First-principles data

According to PBEsol on r2SCAN+rVV10 geometries, a free-standing (010) film of 6 cation layers cut from polar orthorhombic (Pca21) ZrO2 (polar axis c, 2×1 cell, bare, doped with 1 Sr for Zr and 1 O vacancy per 54 Å² cell, dopants in the middle layers) (remark: not checked against measurements; includes a rearrangement of a face) has an E_sol vs. SrO (rock salt, consumed) and ZrO₂ (monoclinic, released) of -0.316 eV per Sr and an unsigned change in vacuum-level step relative to the undoped film of 1.07 eV.
According to one-shot HSE06 on r2SCAN+rVV10 orbitals and geometries, a free-standing Hf₀.₅Zr₀.₅O₂ slab (parent phase: polar orthorhombic Pca21, orientation: (111), cation layers: 6) (polar axis c, Hf and Zr in alternate planes, with 1 × (OH⁻ added on the positive face and H⁺ added on the negative face), doped with 1 Sr for Hf and 1 O vacancy per 45 Å² cell, dopants in the outermost cation layer at the polarization's positive face) (remark: not checked against measurements; includes a lasting rearrangement of the host) has an E_sol vs. SrO (rock salt, consumed) and HfO₂ (monoclinic, released) of -1.910 eV per Sr.